Simulation summary

1. F dopant at the O site of amorphous In-Zn-O with cation ratio In:Zn = 1:1, O site with initial bond lengths O–Zn = 1.93, 1.95, 2.18 Å and O–In = 2.05 Å: HSE06 (relaxed in HSE06) (remark: a learned potential made the glass; not checked against measurements; one site in one model; includes a lasting rearrangement of the glass) (−/+) level's depth below the conduction band minimum -2.37 eV
2. gas-phase dissociative electron attachment e⁻ + SiCpF2 → SiCpF + F⁻: CCSD(T)//ωB97X-D3(BJ) (remark: not checked against measurements) 0 K thermochemical limit for the reaction 1.04 eV
3. dissociation of adsorbed CH2CHCH2O into adsorbed CH2CHCHO and H on Rh(111): RPBE//rev-vdW-DF2 (remark: not checked against measurements) reaction energy for separately adsorbed reactants and products -0.56 eV
4. Ag(111) (clean surface), ordered monolayer of the thiol C12H10S (R-SH → RS* + ½ H2, R = biphenyl-4-yl), 3.97 molecules/nm², 2 per cell: BEEF-vdW on rev-vdW-DF2 geometries (remark: not checked against measurements; without the metal adatoms that real thiolates bind) reaction energy per molecule relative to the uncoated surface and gas-phase molecules (negative = favorable) -0.78 eV
5. clean RuAl(110), surface Ru atom (bonded to 6 Al and 4 Ru, and to 2 Cl of the adsorbate; 0.2 Å above the adsorbate-free surface's top heavy atom) beside reacted GeCl4 (split into ClGe (on Ru) and 3 × Cl (on Al and Ru)), adsorbate coverage of 1.00 per nm²: r²SCAN+rVV10 (remark: other products may be lower) distance from Ru to its nearest bonded Al neighbour 2.55 Å, d_max(Ru–Al) 2.74 Å, length of the shortest ruthenium–ruthenium bond 2.93 Å, length of the longest ruthenium–ruthenium bond 3.16 Å, shortest Ru(surface)–Cl(adsorbate) bond length 2.49 Å, longest Ru–Cl(ads) bond length 2.50 Å
6. electron-impact dissociative attachment of BH2F gas forming BH2 and F⁻: r²SCAN-D4//ωB97X-D3(BJ) (remark: not checked against measurements) 0 K thermochemical limit for the reaction 3.83 eV
7. EI fragmentation pathway RhF + e⁻ → Rh⁺ + F + 2e⁻ (gas phase): r²SCAN-D4//ωB97X-D3(BJ) (remark: not checked against measurements; an electronic state is unsure; an atom's spin-orbit lowering may be too small) 0 K thermochemical limit for the reaction 11.74 eV
8. the gas-phase dissociation LuOF → LuO + F: B2GP-PLYP-D3(BJ)//ωB97X-D3(BJ) (remark: not checked against measurements) bond dissociation energy (BDE) at 0 K 5.63 eV
9. Al(111) with 8.2 H per nm² on its terrace, etch step *AlH + *H → AlH2(g) (the Al is an adatom, and takes H from the terrace), 1.10 nm² cell: rev-vdW-DF2//r²SCAN+rVV10 (remark: not checked against measurements) E_act 0.20 eV, Ea,rev (from the adsorbed products) 0.53 eV
10. α-Al2O3 (space group R-3c), ruthenium substitutional on aluminum: DD-RSH-CAM r_min(Ru–O), charge state q = -5 1.96 Å, off-center displacement of Ru (charge state -5) 0.91 Å
11. Ru(CH3C(O)CC(CH3)O)(acac)(CO)2 adsorbed on Ru/Si-terminated CsCl-type RuSi(110), acac: acetylacetonate: r²SCAN+rVV10//rev-vdW-DF2 (remark: the same calculation in rev-vdW-DF2 missed its lab check) energy of formation from Ru(s), CH4(g), H2O(g) and H2(g) 14.51 eV
12. hydroxylated anatase TiO2(001) bearing 4.7 terminal OH groups per nm², etch step *Ti + *OH + HBr(g) → *Ti-Br + H2O(g) (HBr turning OH into H2O), A = 1.28 nm² per surface cell: r²SCAN+rVV10 (remark: not checked against measurements; a better way to the gas may need less) energy change on desorption of the gaseous product 1.79 eV